First-principles data

* AlN (wurtzite), B content 8.33% of cation sites, (0001) film, +3% epitaxial strain, one Al44B4N48 SQS supercell: r²SCAN+rVV10 average Born dynamical charge of Al transverse to the c axis 2.54 e, mean Z*zz of Al (z ∥ c) 2.75 e, average Born dynamical charge of B transverse to the c axis 2.43 e, mean Z*zz of B (z ∥ c) 2.30 e, average Born dynamical charge of N transverse to the c axis -2.53 e, mean Z*zz of N (z ∥ c) -2.72 e
* wurtzite AlN with Mg on 8.33% of the cation sites and Hf on 8.33% of the cation sites, (0001) film at +3% biaxial strain, one quasi-random Al40Mg4Hf4N48 cell: r²SCAN+rVV10 average Born dynamical charge of Al transverse to the c axis 2.57 e, mean Z*zz of Al (z ∥ c) 2.79 e, average Born dynamical charge of Mg transverse to the c axis 1.83 e, mean Z*zz of Mg (z ∥ c) 2.10 e, average Born dynamical charge of Hf transverse to the c axis 3.49 e, mean Z*zz of Hf (z ∥ c) 4.24 e
* t-phase HfO2 (P42/nmc) with 6.25% Al (cation-site basis) and 1.56% compensating O vacancies (O-site basis), Hf30Al2O63 SQS supercell, one configuration, matched to the polar phase's (001) plane at -1% biaxial strain, own lowest-energy orientation: r²SCAN+rVV10 (remark: the tetragonal cell is distorted, and is tetragonal only on average) average dynamical charge of Al, Born (transverse) 3.09 e, average dynamical charge of Hf, Born (transverse) 5.18 e, average dynamical charge of O, Born (transverse) -2.56 e
* Al0.67Sc0.33N (wurtzite), Ga content 8.33% of cation sites, (0001) film, +2% epitaxial strain, one Al28Sc16Ga4N48 SQS supercell: r²SCAN+rVV10 average Born dynamical charge of Al transverse to the c axis 2.65 e, mean Z*zz of Al (z ∥ c) 2.81 e, average Born dynamical charge of Sc transverse to the c axis 2.99 e, mean Z*zz of Sc (z ∥ c) 3.34 e, average Born dynamical charge of Ga transverse to the c axis 2.67 e, mean Z*zz of Ga (z ∥ c) 2.91 e
* wurtzite AlN with La on 16.7% of the cation sites, with the dopants confined to every second basal plane, stress-free, Al40La8N48 cell: r²SCAN+rVV10 average Born dynamical charge of Al transverse to the c axis 2.62 e, mean Z*zz of Al (z ∥ c) 2.71 e, average Born dynamical charge of La transverse to the c axis 3.89 e, mean Z*zz of La (z ∥ c) 3.70 e, average Born dynamical charge of N transverse to the c axis -2.83 e, mean Z*zz of N (z ∥ c) -2.87 e